Within HSE06 on r²SCAN geometries, an In atom (bonded to 6 O; 3.87 Å from the defect) at an O vacancy (charge 0; the missing O was bonded to 3 In; nearest metals In at 1.5 Å, In at 1.9 Å, In at 2.9 Å, In at 3.5 Å and In at 3.7 Å) in amorphous InGaZnO_x (In/Ga/Zn molar ratio 4/1/1) (remark: such values missed their lab check, which had only other elements; a learned potential made the glass; the structure isn't a minimum in HSE06) is found to have a quadrupole coupling C_Q of ¹¹⁵In of 140 MHz.